{"compound": "Ca8Bi3SbO2", "space_group": "Amm2", "method": "rSCAN", "remark": "doubtful: it includes the strain energy of another functional's geometry", "energy of mixing from Ca4Sb2O and Ca4Bi2O in the I4/mmm structure [meV/atom]": 0.266}